First-principles data

| crystal | system | functional | remark | core-level In 3d binding-energy shift (relative to its element's mean in the defect-free film) [eV] |
|---|---|---|---|---|
| amorphous In-Ga-Zn oxide (In:Ga:Zn = 2:1:1) | In atom (with a share of the trapped electrons; neighbours O at 2.15, 2.22, 2.30, 2.41 and 2.50 Å; nearest metal Ga at 2.80 Å; 1.76 Å from the defect) at an O vacancy holding one H (charge -1; as H on metal; the missing O was bonded to 1 In, 1 Ga and 1 Zn; nearest metals Ga at 1.5 Å, In at 1.8 Å, Zn at 2.1 Å, In at 3.6 Å and In at 3.6 Å) | HSE06 ΔSCF on r2SCAN geometries | not checked against measurements; a learned potential made the glass; it may ionize in a larger cell; metals trap two of the electrons, and in HSE06 such forms are almost never as stable as charge +1; without the cell's charged background, about 0.2 eV higher per unit of positive charge | -0.79 |
| amorphous In-Ga-Zn oxide (In:Ga:Zn = 5:1:6) | In atom (neighbours O at 2.08, 2.08, 2.11, 2.12 and 2.25 Å; nearest metal Zn at 3.07 Å; 2.55 Å from the defect) at interstitial H (charge +1; as a hydroxyl; nearest metals In at 2.5 Å, In at 2.6 Å, In at 2.7 Å, Ga at 2.7 Å and Zn at 3.0 Å) | r2SCAN ΔSCF | not checked against measurements; a learned potential made the glass; without the cell's charged background, about 0.2 eV higher per unit of positive charge | 0.31 |